First-principles data

formula, space group, system, method, remark, result
surface reaction Al(CH3)2Cl(ads) + IrCl(CO)3(ads) → Al(CH3)2Cl2(ads) + Ir(CO)3(ads) on Al/Ir-terminated IrAl(110), -, -, RPBE//rev-vdW-DF2, this method puts whole depositions too far uphill, reaction energy (each species adsorbed separately) -0.10 eV
dissociation of Ta(NH)I* into Ta(NH)* and I* on N-terminated ε-TaN(10-11), -, -, rev-vdW-DF2, this method missed its lab check, activation barrier from the adsorbed reactant 0.24 eV
w-AlN:B with B at 4.17% of cation sites, -, "(0001) film at 0% biaxial strain, one quasi-random Al46B2N48 cell", DFT (PBEsol), not checked against measurements, lattice constant a 3.091 Å; lattice constant c 4.949 Å
"reaction SiH2(OH)-SiH3 + H2O (Si-Si cleavage, aqueous, Si cluster model)", -, "3 further explicit waters, in pure water, direct path with no adduct", LC-ωPBE-D3(BJ)/SMD//B3LYP-D4, this method missed its lab check; the change with temperature is unreliable, "log10 of the Eyring rate per bond in s⁻¹ (80 °C, in pure water) -5.7; log10 of the Eyring rate per bond in s⁻¹ (160 °C, in pure water) -3.7"
bare a-HfO2, -, "etch step *HfF3 + HF(g) → *HfF3-F + H (on 1 O) (HF splitting its H-F bond; once the site has reacted with 3 HF), 1.19 nm² cell", HSE06-D3(BJ)//r2SCAN+rVV10, not checked against measurements; a higher saddle may lie on the way; a lower path may exist; one patch of a glass that a learned potential made; other bonds change too; the product isn't quite the equation's, reverse barrier 0.69 eV
AlCl3 adsorbed on bare Ru(10-10), -, "coverage 1.09 per nm², intact", rev-vdW-DF2, the same calculation in r2SCAN+rVV10 missed its lab check, adsorption energy (against half a free Al2Cl6 molecule) -2.61 eV
vapor-phase ligand metathesis of Al(CH3)2Cl with AlH(CH3)2 giving AlH(CH3)Cl and Al(CH3)3, -, -, ωB97X-D3(BJ), -, Al-C distance (reacting bond in the first reactant) 1.94 Å; Al-C Mayer bond order (reacting bond in the first reactant) 1.10; Hirshfeld charge on the Al in the first reactant 0.58 e; Al-H distance (reacting bond in the second reactant) 1.59 Å; Al-H Mayer bond order (reacting bond in the second reactant) 0.94; Hirshfeld charge on the Al in the second reactant 0.55 e
α-Al2O3, R-3c, "interstitial Si, charge +4, no free-carrier scattering, averaged over directions", HSE06 (partly with r2SCAN force constants) + T-matrix and Boltzmann transport, the same calculation in r2SCAN missed its lab check on dopants that give free carriers; the defect's scattering is probably a little low, lattice thermal conductivity at 300 K (1e17 defects/cm³) 37.3 W/(m K); lattice thermal conductivity at 300 K (1e18 defects/cm³) 37.1 W/(m K); lattice thermal conductivity at 300 K (1e19 defects/cm³) 35.5 W/(m K); lattice thermal conductivity at 300 K (1e20 defects/cm³) 26.8 W/(m K); lattice thermal conductivity at 300 K (1e21 defects/cm³) 13.5 W/(m K)
polar orthorhombic (Pca21) Hf0.5Zr0.5O2 with Sc on 18.8% of the cation sites and compensating vacancies on 4.69% of the O sites, -, "stress-free, one quasi-random Hf13Zr13Sc6O61 cell, single domain, axis 1 the long one and 3 along the polarization as counted from fluorite", HSE06 hybrid DFT, not checked against measurements; the polar phase is strongly distorted; a more distorted form of the stress-free polar phase is lower; functionals disagree widely, piezoelectric constant e33 0.91 C/m²
cubic GaSb, -, "Co(Ga), with the pure elements as reservoirs", r2SCAN+rVV10 with HSE06 band edges, an unsure finite-size correction; not checked against measurements, formation energy with Fermi level in mid gap 1.26 eV; most stable charge with Fermi level in mid gap -1 e
gaseous IrO2Cl2, -, name: dichlorodioxoiridium, ωB97M-V//ωB97X-D3(BJ), -, O 2p share of the orbital emptied by vertical ionization 51 %; Ir 5d share of the orbital emptied by vertical ionization 39 %; Cl 3p share of the orbital emptied by vertical ionization 9 %; root-mean-square radius of the orbital emptied by vertical ionization 1.6 Å
V_O defect in amorphous InGaZnO4 generated with a cooling rate of 270 K/ps, -, 168-atom sample no. 4, HSE06 (relaxed in HSE06) + transition-state theory with r2SCAN prefactors, a learned potential made the glass; not checked against measurements; corrected for the glass's own relaxation, "log10 of the defect's diffusivity in cm²/s (charge +2, at 100 °C) -25.7; log10 of the defect's diffusivity in cm²/s (charge +2, at 200 °C) -20.6; log10 of the defect's diffusivity in cm²/s (charge +2, at 300 °C) -17.3; log10 of the defect's diffusivity in cm²/s (charge +2, at 400 °C) -14.9"
Σ25(430) symmetric tilt grain boundary about the [001] axis in body-centered cubic tungsten, -, -, r2SCAN meta-GGA, -, "radius of the largest interstitial hole, to the nearest nucleus 2.04 Å"
Σ11 (113) twin boundary in B20 CoSi, -, -, r2SCAN meta-GGA, not checked against measurements; r2SCAN probably overstates its magnetism, work of separation 3.35 J/m²
amorphous SiO2 with 4.1 OH per nm², -, "reaction Ru(acac)2(CO)2 → Ru(acac)2(CO)* + CO (Ru(acac)2(CO)2 = bis(acetylacetonato)dicarbonylruthenium), 1.45 nm² cell, gas at 10 Pa", transition-state theory on rev-vdW-DF2//r2SCAN+rVV10, this method missed its lab check on sticking probabilities; one patch of a glass that a learned potential made; the slab has a lower form; with estimated vibrations, "log10 of the net rate per site in s⁻¹, ignoring competing reactions (150 °C) -15.1; log10 of the net rate per site in s⁻¹, ignoring competing reactions (250 °C) -12.9; log10 of the net rate per site in s⁻¹, ignoring competing reactions (350 °C) -11.5; log10 of the net rate per site in s⁻¹, ignoring competing reactions (450 °C) -10.4"
tetragonal (P42/nmc) Hf0.5Zr0.5O2 with Zn on 3.12% of the cation sites and compensating vacancies on 1.56% of the O sites, -, "clamped to the polar phase's (001) plane at +2% biaxial strain, in its own lowest orientation, one quasi-random Zr16Hf15ZnO63 cell", r2SCAN meta-GGA, "not checked against measurements; the tetragonal cell is distorted, and is tetragonal only on average", mean optical permittivity 4.73